Computed values

Calculations on NaSbO3/Ba0.5Pb0.5Zr0.25Ge0.75O3, pseudomorphic on LSAT(001) with a dielectric-dependent hybrid+SOC yield a hole barrier from the first layer into the second of -1.609 eV, a calculated first layer's gap of 3.635 eV and a calculated second layer's gap of 3.408 eV. Calculations on a film of α2-Ti3Al(0001) on CsCl-type SmRh(111) with r2SCAN+rVV10 yield a work of separation of 3.63 J/m², a shortest distance across of 2.44 Å and a contact potential of 0.58 eV. Calculations on 3C-SiC(110) with a Pt2Ge overlayer with r2SCAN yield an interface energy of 1.09 J/m². Calculations on the GaSe(0001) [P6_3/mmc]/orthorhombic Ta3N5(001) interface with r2SCAN+rVV10 with HSE06 band edges yield a valence offset (film less substrate) of -0.63 eV and a conduction offset (film less substrate) of -1.07 eV.